Simulation summary

Calculations on In2GaAlS4 (I-4) with r²SCAN+rVV10 yield a shortest Al–S distance of 2.26 angstrom, a shortest Ga–S distance of 2.28 angstrom and a shortest In–S distance of 3.10 angstrom.

With r²SCAN, we obtain for CaTm2S4 (Pnma) a shortest Tm–S distance of 2.67 angstrom and a shortest Ca–S distance of 2.86 angstrom.

With r²SCAN+U, we obtain for RbCoF3 (Cmcm) a shortest Co–F distance of 2.03 angstrom and a shortest Rb–F distance of 2.93 angstrom.

With r²SCAN, we obtain for CaUP2 (R-3m) a shortest U–P distance of 2.81 angstrom and a shortest Ca–P distance of 2.97 angstrom.

With r²SCAN, we obtain for CaIn2HfO6 (R3) a shortest Hf–O distance of 2.07 angstrom, a shortest In–O distance of 2.11 angstrom and a shortest Ca–O distance of 2.27 angstrom.

With r²SCAN+rVV10, we obtain for Rb6AgCl8 (R-3) a shortest Ag–Cl distance of 2.65 angstrom and a shortest Rb–Cl distance of 3.21 angstrom.

Calculations on HfAuSi (C2/m) with r²SCAN yield a distance between nearest silicon atoms of 2.35 angstrom, a shortest Au–Si distance of 2.51 angstrom and a shortest Hf–Si distance of 2.76 angstrom.

Calculations on Sc3Al (Immm) with r²SCAN yield a shortest Sc–Al distance of 2.90 angstrom.

With r²SCAN, we obtain for Ca7SnGe2N2 (Cmmm) a shortest Ca–N distance of 2.26 angstrom, a distance between nearest germanium atoms of 2.92 angstrom and a shortest Ca–Sn distance of 3.35 angstrom.

Calculations on CsCa3Cu4Cl12 (R32) with r²SCAN+U+rVV10 yield a shortest Cu–Cl distance of 2.19 angstrom, a shortest Ca–Cl distance of 2.67 angstrom and a shortest Cs–Cl distance of 3.36 angstrom.

With r²SCAN, we obtain for Ca3Ni2Rh2As4 (P-3m1) a shortest Ni–As distance of 2.32 angstrom, a shortest Rh–As distance of 2.40 angstrom and a shortest Ca–As distance of 3.04 angstrom.

Calculations on Rb4TlNp3Se8 (R-3m) with r²SCAN+rVV10 yield a shortest Np–Se distance of 2.89 angstrom, a shortest Tl–Se distance of 3.07 angstrom and a shortest Rb–Se distance of 3.34 angstrom.

Calculations on NiZn5 (Amm2) with r²SCAN yield a shortest Ni–Zn distance of 2.57 angstrom and a distance between nearest zinc atoms of 2.57 angstrom.

With r²SCAN, we obtain for CuZrTiSe4 (Imma) a shortest Cu–Se distance of 2.38 angstrom, a shortest Ti–Se distance of 2.62 angstrom and a shortest Zr–Se distance of 2.69 angstrom.

Calculations on In4GaI5 (I4/m) with r²SCAN+rVV10 yield a shortest Ga–I distance of 3.26 angstrom and a shortest In–I distance of 3.38 angstrom.

With r²SCAN+rVV10, we obtain for C5H6ClN3O2 (P-1) a shortest C–H distance of 1.09 angstrom, a shortest O–N distance of 1.24 angstrom, a shortest C–N distance of 1.31 angstrom and a shortest C–Cl distance of 1.68 angstrom.